First-principles data

Q: What does DFT-HSE06 give for the point defect Sb_S (site 1 of 3) in hexagonal gallium(III) sulfide (space group P61) (1 in every 18 substituted)?
A: The substitution energy is 2.4 eV.

Q: What does r2SCAN+rVV10 give for a neutral H interstitial in CrZrCN (space group R3m) (28-atom cell, from the pure elements) (remark: not the ground state; doubtful: it includes the strain energy of another functional's geometry)?
A: The defect formation energy is 0.8 eV.

Task: estimate the MACE-MPA-0 (machine-learned potential) result for La6As2SbP3 (space group C2/m).
Answer: bulk modulus 63 GPa

Task: estimate the DFT-HSE06 result for Pt4Ni (110) (space group I4/m) (film 12.9 angstroms in thickness).
Answer: calculated band gap 0.0 eV

Q: What does optPBE-vdW give for BaAu2GeTe4 (010) (space group I222) (film 11.9 angstroms in thickness)?
A: The calculated smallest direct gap is 0.834 eV.

Q: What does PET-MAD-S 1.6 (machine-learned potential) give for Ti2TaMoC3 (space group P-1)?
A: The shear modulus (Hill average) is 111.3 GPa, the Young's modulus (Hill average) is 280.0 GPa, the highest zone-centre vibration of the computed cell is 673.4 cm⁻¹, the energy of mixing from Ti2Ta2C3 and Ti2Mo2C3 in the C2/m structure is 3.360 meV/atom, the Poisson's ratio (Hill average) is 0.258 and the longitudinal speed of sound in a polycrystal is 6.447 km/s.

Q: What does DFT-r2SCAN give for the neutral point defect H_i in Mg2Ag3In (space group Cmmm) (36-atom cell, chemical potentials of the pure elements)?
A: The defect formation energy is 0.6 eV.

Task: estimate the DFT (LDA) result for the neutral point defect Ag_Cl in Cs2AgPbCl6 (space group I4/m) (40-atom cell, chemical potentials of the pure elements) (remark: doubtful: it includes the strain energy of another functional's geometry).
Answer: defect formation energy 1.5 eV

Q: What does DFT (LDA) give for SrMg2As2 (10-11) (space group P-3m1) (film 13.5 angstroms in thickness)?
A: The ionization potential is 3.8 eV.

Task: estimate the PBEsol+DMFT result for the (100) surface of Sc2Ti2Sn2O (space group I4/mmm) (4.1 Å film).
Answer: calculated band gap 0.0 eV

Task: estimate the DFT (LDA) result for the point defect Se_Te in Ag3GaTe4 (space group I-42m) (1 in every 16 substituted).
Answer: density of states within about 0.4 eV of the Fermi level 0.575 states/eV per atom

Q: What does MS0 give for the (110) surface of YScIn2N4 (space group P4mm) (11.7 Å film)?
A: The ionization potential is 3.8 eV.